Formula	Space group	Functional	Result
BaMg2Se3	Immm	r²SCAN+rVV10	root-mean-square displacement of barium atoms along a at 298 K 0.106 Å; r.m.s. amplitude of vibration of barium parallel to the b axis at 298 K 0.131 Å; root mean square atomic displacement (Ba, ∥ c, 298 K) 0.112 Å; root-mean-square displacement of magnesium atoms along a at 298 K 0.109 Å; r.m.s. amplitude of vibration of magnesium parallel to the b axis at 298 K 0.111 Å; root mean square atomic displacement (Mg, ∥ c, 298 K) 0.099 Å
BaLu2O4	Cmcm	DFT-r2SCAN	root-mean-square displacement of barium atoms along a at 298 K 0.069 Å; r.m.s. amplitude of vibration of barium parallel to the b axis at 298 K 0.085 Å; root mean square atomic displacement (Ba, ∥ c, 298 K) 0.080 Å; root-mean-square displacement of lutetium atoms along a at 298 K 0.069 Å; r.m.s. amplitude of vibration of lutetium parallel to the b axis at 298 K 0.068 Å; root mean square atomic displacement (Lu, ∥ c, 298 K) 0.066 Å
CoGa2Se4	#82	DFT-r2SCAN	root mean square atomic displacement (Co, ∥ c, 298 K) 0.104 Å; u_rms,⊥c(Co, 298 K) 0.099 Å; root mean square atomic displacement (Ga, ∥ c, 298 K) 0.098 Å; u_rms,⊥c(Ga, 298 K) 0.102 Å; root mean square atomic displacement (Se, ∥ c, 298 K) 0.100 Å; u_rms,⊥c(Se, 298 K) 0.099 Å
Rb3Mn2Br2Cl5	#139	r²SCAN+U+rVV10	root mean square atomic displacement (Rb, ∥ c, 298 K) 0.147 Å; u_rms,⊥c(Rb, 298 K) 0.162 Å; root mean square atomic displacement (Mn, ∥ c, 298 K) 0.119 Å; u_rms,⊥c(Mn, 298 K) 0.108 Å; root mean square atomic displacement (Br, ∥ c, 298 K) 0.116 Å; u_rms,⊥c(Br, 298 K) 0.168 Å
KCuPO4	#64	DFT-r2SCAN	root-mean-square displacement of potassium atoms along a at 298 K 0.160 Å; r.m.s. amplitude of vibration of potassium parallel to the b axis at 298 K 0.135 Å; root mean square atomic displacement (K, ∥ c, 298 K) 0.117 Å; root-mean-square displacement of copper atoms along a at 298 K 0.090 Å; r.m.s. amplitude of vibration of copper parallel to the b axis at 298 K 0.105 Å; root mean square atomic displacement (Cu, ∥ c, 298 K) 0.101 Å
MgGa2TeO6	#15	DFT-r2SCAN	root-mean-square displacement of tellurium atoms along a at 298 K 0.072 Å; r.m.s. amplitude of vibration of tellurium parallel to the b axis at 298 K 0.064 Å; root mean square atomic displacement (Te, ∥ c, 298 K) 0.069 Å; root-mean-square displacement of oxygen atoms along a at 298 K 0.090 Å; r.m.s. amplitude of vibration of oxygen parallel to the b axis at 298 K 0.087 Å; root mean square atomic displacement (O, ∥ c, 298 K) 0.082 Å
MgTiSiO5	Cc	DFT-r2SCAN	root-mean-square displacement of magnesium atoms along a at 298 K 0.091 Å; r.m.s. amplitude of vibration of magnesium parallel to the b axis at 298 K 0.070 Å; root mean square atomic displacement (Mg, ∥ c, 298 K) 0.102 Å; root-mean-square displacement of titanium atoms along a at 298 K 0.068 Å; r.m.s. amplitude of vibration of titanium parallel to the b axis at 298 K 0.070 Å; root mean square atomic displacement (Ti, ∥ c, 298 K) 0.073 Å
ScZrMoO6	P42nm	r²SCAN+U	root mean square atomic displacement (Sc, ∥ c, 298 K) 0.065 Å; u_rms,⊥c(Sc, 298 K) 0.074 Å; root mean square atomic displacement (Zr, ∥ c, 298 K) 0.065 Å; u_rms,⊥c(Zr, 298 K) 0.075 Å; root mean square atomic displacement (Mo, ∥ c, 298 K) 0.057 Å; u_rms,⊥c(Mo, 298 K) 0.060 Å
ScSbO4	#65	DFT-r2SCAN	root-mean-square displacement of oxygen atoms along a at 298 K 0.073 Å; r.m.s. amplitude of vibration of oxygen parallel to the b axis at 298 K 0.081 Å; root mean square atomic displacement (O, ∥ c, 298 K) 0.064 Å
AlSnO(BO3)	Pnma	DFT-r2SCAN	root-mean-square displacement of boron atoms along a at 298 K 0.073 Å; r.m.s. amplitude of vibration of boron parallel to the b axis at 298 K 0.062 Å; root mean square atomic displacement (B, ∥ c, 298 K) 0.072 Å; root-mean-square displacement of oxygen atoms along a at 298 K 0.082 Å; r.m.s. amplitude of vibration of oxygen parallel to the b axis at 298 K 0.063 Å; root mean square atomic displacement (O, ∥ c, 298 K) 0.077 Å
NaTiO(AsO4)	#14	DFT-r2SCAN	root-mean-square displacement of arsenic atoms along a at 298 K 0.066 Å; r.m.s. amplitude of vibration of arsenic parallel to the b axis at 298 K 0.063 Å; root mean square atomic displacement (As, ∥ c, 298 K) 0.071 Å; root-mean-square displacement of oxygen atoms along a at 298 K 0.090 Å; r.m.s. amplitude of vibration of oxygen parallel to the b axis at 298 K 0.090 Å; root mean square atomic displacement (O, ∥ c, 298 K) 0.094 Å
KLiTmF5	#14	DFT-r2SCAN	root-mean-square displacement of potassium atoms along a at 298 K 0.112 Å; r.m.s. amplitude of vibration of potassium parallel to the b axis at 298 K 0.112 Å; root mean square atomic displacement (K, ∥ c, 298 K) 0.114 Å; root-mean-square displacement of lithium atoms along a at 298 K 0.122 Å; r.m.s. amplitude of vibration of lithium parallel to the b axis at 298 K 0.119 Å; root mean square atomic displacement (Li, ∥ c, 298 K) 0.124 Å
SrPd4O8	#166	DFT-r2SCAN	root mean square atomic displacement (Sr, ∥ c, 298 K) 0.081 Å; u_rms,⊥c(Sr, 298 K) 0.111 Å; root mean square atomic displacement (Pd, ∥ c, 298 K) 0.089 Å; u_rms,⊥c(Pd, 298 K) 0.060 Å; root mean square atomic displacement (O, ∥ c, 298 K) 0.095 Å; u_rms,⊥c(O, 298 K) 0.079 Å
β-ZrSi	-	DFT-r2SCAN	root-mean-square displacement of zirconium atoms along a at 298 K 0.059 Å; r.m.s. amplitude of vibration of zirconium parallel to the b axis at 298 K 0.056 Å; root mean square atomic displacement (Zr, ∥ c, 298 K) 0.058 Å; root-mean-square displacement of silicon atoms along a at 298 K 0.067 Å; r.m.s. amplitude of vibration of silicon parallel to the b axis at 298 K 0.065 Å; root mean square atomic displacement (Si, ∥ c, 298 K) 0.062 Å
Mg2ZnSb2	#72	DFT-r2SCAN	root-mean-square displacement of antimony atoms along a at 298 K 0.124 Å; r.m.s. amplitude of vibration of antimony parallel to the b axis at 298 K 0.122 Å; root mean square atomic displacement (Sb, ∥ c, 298 K) 0.126 Å
RbCr3S5	#12	DFT-r2SCAN	root-mean-square displacement of rubidium atoms along a at 298 K 0.134 Å; r.m.s. amplitude of vibration of rubidium parallel to the b axis at 298 K 0.113 Å; root mean square atomic displacement (Rb, ∥ c, 298 K) 0.131 Å; root-mean-square displacement of chromium atoms along a at 298 K 0.080 Å; r.m.s. amplitude of vibration of chromium parallel to the b axis at 298 K 0.071 Å; root mean square atomic displacement (Cr, ∥ c, 298 K) 0.076 Å
SnO2	#60	DFT-r2SCAN	root-mean-square displacement of tin atoms along a at 298 K 0.057 Å; r.m.s. amplitude of vibration of tin parallel to the b axis at 298 K 0.054 Å; root mean square atomic displacement (Sn, ∥ c, 298 K) 0.051 Å; root-mean-square displacement of oxygen atoms along a at 298 K 0.077 Å; r.m.s. amplitude of vibration of oxygen parallel to the b axis at 298 K 0.073 Å; root mean square atomic displacement (O, ∥ c, 298 K) 0.067 Å
Ag2MgSiSe4	#121	r²SCAN+rVV10	root mean square atomic displacement (Ag, ∥ c, 298 K) 0.184 Å; u_rms,⊥c(Ag, 298 K) 0.219 Å; root mean square atomic displacement (Mg, ∥ c, 298 K) 0.163 Å; u_rms,⊥c(Mg, 298 K) 0.137 Å; root mean square atomic displacement (Si, ∥ c, 298 K) 0.112 Å; u_rms,⊥c(Si, 298 K) 0.110 Å
MgRuO4	P21/c	DFT-r2SCAN	root-mean-square displacement of oxygen atoms along a at 298 K 0.076 Å; r.m.s. amplitude of vibration of oxygen parallel to the b axis at 298 K 0.080 Å; root mean square atomic displacement (O, ∥ c, 298 K) 0.076 Å
Cu2ZnSnSe4	I-42m	DFT-r2SCAN	root mean square atomic displacement (Se, ∥ c, 298 K) 0.099 Å; u_rms,⊥c(Se, 298 K) 0.102 Å
Cu2MnCr3Se8	#166	DFT-r2SCAN	root mean square atomic displacement (Cu, ∥ c, 298 K) 0.097 Å; u_rms,⊥c(Cu, 298 K) 0.102 Å; root mean square atomic displacement (Mn, ∥ c, 298 K) 0.085 Å; u_rms,⊥c(Mn, 298 K) 0.086 Å; root mean square atomic displacement (Cr, ∥ c, 298 K) 0.086 Å; u_rms,⊥c(Cr, 298 K) 0.085 Å
Ba3Sr4O7	#71	DFT-r2SCAN	root-mean-square displacement of oxygen atoms along a at 298 K 0.104 Å; r.m.s. amplitude of vibration of oxygen parallel to the b axis at 298 K 0.108 Å; root mean square atomic displacement (O, ∥ c, 298 K) 0.103 Å
CaZnOS	#186	DFT-r2SCAN	root mean square atomic displacement (S, ∥ c, 298 K) 0.099 Å; u_rms,⊥c(S, 298 K) 0.085 Å
Sr2TmRuO6	#14	DFT-r2SCAN	root-mean-square displacement of ruthenium atoms along a at 298 K 0.052 Å; r.m.s. amplitude of vibration of ruthenium parallel to the b axis at 298 K 0.052 Å; root mean square atomic displacement (Ru, ∥ c, 298 K) 0.053 Å; root-mean-square displacement of oxygen atoms along a at 298 K 0.086 Å; r.m.s. amplitude of vibration of oxygen parallel to the b axis at 298 K 0.091 Å; root mean square atomic displacement (O, ∥ c, 298 K) 0.088 Å